compound & space group & case & method & remark & result \\
\hline
Hf4AlP & P4/mcc, no. 124 & Ti(Hf) defect, 1/16 substitution & HSE06 & - & ΔE_sub 0.27 eV \\
NbAu2Ag & - & (110) film, about 8 Å thick & PBEsol & - & workfunction 4.61 eV \\
MgZn2Se3 & I-4m2 & neutral Cu interstitial, 30-atom cell, from the pure elements & HSE06 & doubtful: it includes the strain energy of another functional's geometry & formation energy E_f 2.59 eV \\
Sr2PdAg3Zn4 & P-4m2, no. 115 & - & HSE06 & - & formation energy per atom -0.29 eV per atom \\
HgTlCl & P4/nmm, no. 129 & (100) surface, film 8.7 angstroms in thickness & TASK & - & E_vac − E_CBM 2.60 eV \\
Sc5PdGa4 & P4/mmm, no. 123 & (110) surface, film 9.4 angstroms in thickness & r²SCAN & - & surface energy γ 1.29 J/m^2 \\
L21 TiPd2Al & - & - & r2SCAN+SOC & - & mean density of states in a window of roughly ±0.2 eV centred on EF 0.795 states/eV per atom; average band velocity magnitude at EF 3.224 10⁵ m/s \\
Ra2PbTeO6 & Fm-3m, no. 225 & (110) surface, film 12.3 angstroms in thickness & MS-B86bl & - & IP 4.92 eV \\
ordered GaTe0.5Se0.5 & C2/m, no. 12 & nanosheet, 2-layer-thick film & r2SCAN+rVV10 & - & IP 5.41 eV \\
Sb2SeTe2 & P-1, no. 2 & Sb(Te)^{×} defect (site 1 of 3), 30-atom supercell, elemental reference states & HSE06+D3(BJ) & doubtful: it includes the strain energy of another functional's geometry & formation energy E_f 0.97 eV \\
Pd2AgSb & Fm-3m, no. 225 & - & mBEEF & - & mean density of states in a window of roughly ±0.2 eV centred on EF 0.457 states/eV per atom; average band velocity magnitude at EF 6.921 10⁵ m/s \\
Mg4TeSeCl4 & C2/m, no. 12 & - & rev-vdW-DF2 & doubtful & harmonic mean of the directional hole effective masses 0.393 mₑ \\
Zr5TaGe4 & P4/m, no. 83 & Ge(i)^{×} defect, calculated in a cell of 30 atoms & r²SCAN & - & maximum change in position of a host atom 0.521 Å \\
Li2MnBr4 & Cmmm, no. 65 & Cd(Li) defect, 1/8 substitution & r2SCAN+rVV10 & - & theoretical largest gap near EF 2.056 eV \\
Cu4Zn5 & I4/mmm, no. 139 & (100) surface, film 7.9 angstroms in thickness & AM05 & doubtful & mean density of states in a window of roughly ±0.2 eV centred on EF 0.244 states/eV per atom \\
SnSi3C2Ge2 & Fmm2, no. 42 & (110) surface, film 12.3 angstroms in thickness & HSE06 & - & theoretical band gap Eg 0.64 eV \\
Y3Pt2AgIn3 & P31m, no. 157 & - & r²SCAN & - & mean density of states in a window of roughly ±0.4 eV centred on EF 0.467 states/eV per atom \\
Sr4Au2O & I4/mmm, no. 139 & - & MACE-MPA-0 (machine-learned potential) & - & c44 15.74 GPa; highest phonon frequency at q = 0 for the cell used in the calculation 246.7 cm⁻¹; Poisson's ratio (Voigt–Reuss–Hill average) 0.292; longitudinal sound speed in the polycrystalline material 3.060 km/s; transverse sound velocity vt of the polycrystalline aggregate 1.657 km/s; Debye characteristic temperature from elastic data 178.1 K \\
TiMoN & P4/nmm, no. 129 & Vac(Ti)^{×} defect, 24-atom supercell, elemental reference states & SCAN+rVV10 & doubtful: it includes the strain energy of another functional's geometry & formation energy E_f 4.41 eV \\
ScVP2O8 & C2/m & neutral V interstitial, 36-atom cell & r²SCAN & - & maximum change in position of a host atom 0.192 Å \\
Sr2Pt4Ga3Sn & P-4m2 & Ge substituting for Sn, 1 in 4 & HSE06 & - & mean density of states in a window of roughly ±0.4 eV centred on EF 0.396 states/eV per atom \\
Ta2W3TiC6 & P4mm, no. 99 & Si(C) defect (next to 4 Ta and 2 W), 1/24 substitution & r²SCAN & - & length of lattice vector a 3.124 Å; cell length c 13.31 Å; average distance from the dopant site to its 6 nearest neighbors 2.403 Å; change in average atomic volume 2.400 % \\
Sc4InGa3N8 & P3m1, no. 156 & - & DD-RSH-CAM & - & theoretical largest gap near EF 2.769 eV; theoretical HOMO-LUMO gap 2.769 eV \\
Li2CrO2F & P-3m1 & - & r2SCAN+rVV10 & not the ground state & largest atomic spin magnetic moment 2.574 μB \\